Calculated properties

With DFT-HSE06, we obtain for a Ta(Ga) center in zincblende gallium(III) arsenide (charge +1, spin 1/2, about D2d symmetry, nucleus: As with 4 Ga at 2.44 to 2.46 Å, 6.2 Å from the atom with the most spin, mean of 8 alike) (remark: the isotropic part lacks core polarization; in a test radical the isotropic part was over 25% off the all-electron value) a smallest-magnitude principal value of the ⁷⁵As hyperfine tensor of 5.05 MHz, a ⁷⁵As hyperfine principal component A2 (ordered by magnitude) of 5.25 MHz and a largest-magnitude principal value of the ⁷⁵As hyperfine tensor of 7.06 MHz.